Calculated properties

tetragonal Ta8CoSiSb4H2 (space group I422) was studied in DFT (r2SCAN), where its density equals 12.03 g/cm³, its energy above competing phases equals 350 meV/atom, its cohesive energy equals 5.45 eV/atom and its states at Fermi level equals 0.68 per eV per atom. Within DFT (r2SCAN), monoclinic magnesium vanadium oxide (MgV2O6) (space group C2/m) is found to have a density of 3.17 g/cm³, an energy above competing phases of 19 meV/atom and a cohesive energy of 5.78 eV/atom.